DFT results

At the r2SCAN level, beta-ZrMo2O8 (at 300 kelvin) shows a frequency at 50% cumulative lattice thermal conductivity of 57 cm-1 and a frequency at 90% cumulative lattice thermal conductivity of 474 cm-1.
According to PBEsol on HSE06 bands, electrons in zinc-blende InP [F-43m] has a total density-of-states effective mass at 300 K of 0.088 m0, an effective DOS at 300 K of 0.066 ×10¹⁹ per cm³, a calculated Seebeck coefficient S at 300 K and 1 × 10¹⁸ cm⁻³ of -150 μV/K, a PF_max (model, 300 K) of 15 μW/(cm K²), an electronic contribution to the dielectric constant of 9.40 and an ε_s of 12.3.
At the HSE06 + spin-orbit coupling level, free holes in CaAl2Te4 [P4/nbm, #125] shows a (PF/τ)_max (300 K) of 10 ×10¹⁰ W/(m K² s), a (PF/τ)_max (600 K) of 21 ×10¹⁰ W/(m K² s) and a (PF/τ)_max (900 K) of 32 ×10¹⁰ W/(m K² s).
According to r2SCAN, Sr6ScAl(BO3)6 [R-3] (at 600 K) has an a-axis lattice thermal conductivity of 1.5 W/m·K, a phonon thermal conductivity along b of 1.5 W/m·K and a κ_L along c of 2.1 W/m·K.